First-principles data

compound	system	functional	remark	log10 θeq of the intact molecule at 250 °C, neglecting reactions
amorphous SiO2 with 4.1 OH per nm²	(1-ethyl-1,4-cyclohexadiene)(ethylbenzene)ruthenium adsorbed on a full inhibitor layer of (dimethylamino)trimethylsilane (bound by SiMe3(NMe2) + H* → SiC3H9* + C2H7N; 2.8 per nm²), less one molecule per cell,, 1.45 nm² cell, gas at 10 Pa	transition-state theory on rev-vdW-DF2//r²SCAN+rVV10	not checked against measurements; one patch of a glass that a learned potential made; the slab has a lower form; with estimated vibrations	-8.6